adlayer of CHC on Si-terminated IrSi(011) (axes b < a < c), in-plane cell area 1.57 nm² | RPBE//rev-vdW-DF2 (remark: not checked against measurements) | mean formation energy per adsorbate (0.6 per nm², against CH4(g) and H2(g)) 3.81 eV | mean formation energy per adsorbate (2.5 per nm², against CH4(g) and H2(g)) 3.76 eV | mean formation energy per adsorbate (10.2 per nm², against CH4(g) and H2(g)) 4.43 eV